hexagonal La2O3 (P-3m1), Ge on La's site, charge 0, spin 1/2, about C3v symmetry, nucleus: La with 7 O at 2.35 to 2.67 Å, 3.48 Å from the atom with the most spin, mean of 3 alike
functional: PBEsol on HSE06 geometries
remark: this charge is never the stable one; the isotropic part lacks core polarization
isotropic ¹³⁹La hyperfine coupling a: 20.6 MHz
axial ¹³⁹La hyperfine coupling b (A∥ = a + 2b): 0.76 MHz